Computed values

According to HSE06, an N vacancy decorated with 2 F atoms in the interfacial region of Si3N4 on the polar faces of GaN (in the GaN, 1.4 Å away from interface 1 with Si3N4, gallium face (0001)) (remark: one site in one model; the defect moves or rebonds away from this site) has a net spin moment (charge state 0) of 1 μB and a largest Hirshfeld spin of one atom, on Ga (charge state 0) of 0.34 μB.
At the ωB97M-V/SMD//B3LYP-D4 level, aqueous peracetic acid–HF oxidation of the Si–H bond of SiH(GeH3)2–H as a molecular model of SiGe (concerted oxidation pathway, 3 extra explicit waters, 1 mol L⁻¹ pre-associated etchant) (remark: this method missed its lab check) shows a gas-phase electronic part of the Gibbs energy barrier at 25 °C of 100.6 kJ/mol, a continuum solvation part of the Gibbs energy barrier at 25 °C of -2.7 kJ/mol, a zero-point part of the Gibbs energy barrier at 25 °C of -6.8 kJ/mol, a thermal enthalpy part of the Gibbs energy barrier at 25 °C of 1.4 kJ/mol and an entropic (-TΔS) part of the Gibbs energy barrier at 25 °C of 49.7 kJ/mol.
According to HSE06-D3(BJ)//r²SCAN+rVV10, the reaction O-H* + Sn(OMe)4 → O-Sn(OMe)3* + MeOH (first ligand exchange) on β-phase Ga2O3(010) surface after hydroxylation, with areal densities of 5.8 nm⁻² for terminal OH and 5.8 nm⁻² for bridging OH (cell cross-section 1.37 nm² parallel to the surface) (remark: r2SCAN+rVV10 missed its lab check on barriers; a higher saddle may lie on the way) has a transition-state energy (relative to the separated reactants) of -2.15 eV and a reverse barrier (from the adsorbed products) of 0.02 eV.
According to rev-vdW-DF2, the band of the W-C stretch of C bonded to O and W (2 modes per cell) at the reacting site after the step W(CO)6 → W(CO)5* + CO* on clean (0001) surface of ruthenium (cell covering 1.0 square nanometres) (remark: such values missed their lab check in r2SCAN+rVV10; the product may have lower forms) has a harmonic wavenumber (intensity-weighted mean) of 391 cm-1.
According to HSE06, the Ge_Al-V_N complex in wurtzite aluminum nitride (P63mc) (charge -3, spin 1/2, about Cs symmetry, nucleus: Al with 4 N at 1.83 to 2.02 Å, 2.77 Å from the atom with the most spin) (remark: the isotropic part lacks core polarization) has a principal ²⁷Al hyperfine value (smallest in size) of -5.12 MHz, a principal ²⁷Al hyperfine value (middle in size) of -5.50 MHz and a principal ²⁷Al hyperfine value (largest in size) of -5.54 MHz.
At the r²SCAN+rVV10 level, a short-circuited TiN(111)/Hf0.5Zr0.5O2(001)/TiN(111) capacitor with a polar Pca2_1 film and Ti-terminated electrodes (8 cation planes thick, ordered alloy, rock-salt TiN strained to fit the film, abrupt single-domain model, polarization counted from cubic fluorite, with Y in place of all the outermost cations and 1/2 O removed for each outermost cation at its top interface, polarized toward the top interface, at the interface that the polarization points away from) (remark: not checked against measurements) shows an areal density of contacts from the film's Hf to the electrode's Ti of 12.6 per nm², a shortest length of contacts from the film's Hf to the electrode's Ti of 2.93 Å and a mean length of contacts from the film's Hf to the electrode's Ti of 3.40 Å.
At the r2SCAN level, vacancy-trapped chlorine in cubic Ag (elemental silver) (Fm-3m) (Cl coordinated by 12 Ag) shows a vibrational energy ħω of Cl in the fixed host (lowest of three modes) of 14 meV, a vibrational energy ħω of Cl in the fixed host (middle of three modes) of 14 meV and a vibrational energy ħω of Cl in the fixed host (highest of three modes) of 14 meV.
According to harmonic transition-state theory on r²SCAN+rVV10//rev-vdW-DF2, the reaction Ni(acac)2* + H* → Ni(acac)* + Hacac* on Ni/Si-terminated NiSi(010) (axes b < a < c) (Hacac: acetylacetone (enol), acac: acetylacetonate) (remark: the same calculation in rev-vdW-DF2 missed its lab check on barriers; the surface itself rearranges; only an estimate, as no saddle converged) has a log10 of the backward rate constant in s⁻¹ (300 °C, per site at unit coverages) of -0.3.
At the PBE0-D3(BJ)/SMD//B3LYP-D4 level, Si-N bond scission by aqueous H3PO4 in SiF3-N(SiH3)2 (a model cluster for Si3N4) (with 6 extra explicit water molecules and 1 M etchant, via an associative route) (remark: this method missed its lab check) shows a Gibbs energy of the product complex relative to the separated reactants (25 °C) of -8.0 kJ/mol.
According to HSE06, a substitutional Ge at the Ga dangling-bond site (three N neighbours) near the interface between SiO2 and the polar faces of GaN (in the GaN, 0.6 Å away from interface 1 with SiO2, gallium face (0001)) (remark: one site in one model; a hybrid's energy for a metal is a doubtful reference; not checked against measurements) has a passivation reaction energy (negative if exothermic) exchanging atoms with Ge and α-Ga (Fermi level at mid-gap of GaN) of 1.24 eV.
At the r2SCAN level, a Ga atom (bonded to 4 O; 3.84 Å from the defect) at interstitial H (charge -1; as H on metal; nearest metals Ga at 1.6 Å, Ga at 2.1 Å, Ga at 2.5 Å, Ga at 3.0 Å and Ga at 3.7 Å) in gallium zinc oxide (amorphous, 5 Ga per 1 Zn) (remark: not checked against measurements; a learned potential made the glass; usually not the lowest form at this charge; includes a lasting rearrangement of the glass; without the cell's charged background, about 0.2 eV higher per unit of positive charge; with the core hole its sign may differ) shows an initial-state Ga 1s binding-energy shift (relative to its element's mean in the defect-free film) of -0.16 eV and an initial-state Ga 1s binding-energy shift (relative to the same atom without the defect) of 0.02 eV.
According to r2SCAN, a Zn atom (bonded to 4 O; 2.92 Å from the defect) at an O vacancy with one H 4.0 Å away (charge -1; as H on metal; the missing O was bonded to 2 Ga and 2 Zn; the metals nearest to the vacant site are Ga at 1.3 Å, Zn at 1.8 Å, Zn at 2.1 Å, Zn at 3.2 Å and Zn at 3.4 Å) in gallium zinc oxide (amorphous, 1 Ga per 1 Zn) (remark: such values missed their lab check; a learned potential made the glass; metals trap two of the electrons) has a quadrupole coupling C_Q of ⁶⁷Zn of -29.3 MHz and a field-gradient asymmetry η of 0.55.
At the PBE0-D3(BJ)//ωB97X-D3(BJ) level, the product complex of the gas-phase protolysis YCp3 + HCl → YCp2Cl + CpH (multiplicity = 1) (remark: not checked against measurements) shows an enthalpy at 298 K relative to the separated reactants of -106.5 kJ/mol.
At the HSE06 level, an O vacancy near the interface of ZrO2 on SiO2 on Si(001) (3.7 Å deep in a-ZrO2, measured from interface 3, the 2nd SiO2/ZrO2 interface, 3-fold Zr-coordinated site) (remark: one site in one model; a metastable level; a lower structure may be missing; this method missed its lab check) shows a transition level above valence band of Si (+2/+1) of 0.61 eV, a transition level below conduction band of Si (+2/+1) of 0.51 eV, a transition level above valence band of amorphous ZrO2 (+2/+1) of 3.85 eV, a transition level below conduction band of amorphous ZrO2 (+2/+1) of 1.21 eV, a transition level above valence band of amorphous SiO2 (+2/+1) of 4.46 eV and a transition level below conduction band of amorphous SiO2 (+2/+1) of 3.01 eV.
At the HSE06 on r²SCAN+rVV10 geometries level, wurtzite-type AlN with magnesium substituted on 4.17% and germanium on 4.17% of the cation sites (no applied stress, one SQS realization with cell contents Al44Mg2Ge2N48) (remark: this method missed its lab check) shows a computed band gap (counting any defect levels) of 5.14 eV.
At the r2SCAN level, Ag_Bi in ferroelectric SBT shows a distance from the Ag atom to its nearest neighbour, O (charge -2) of 2.39 Å and a displacement of the Ag atom from the lattice site (charge -2) of 0.12 Å.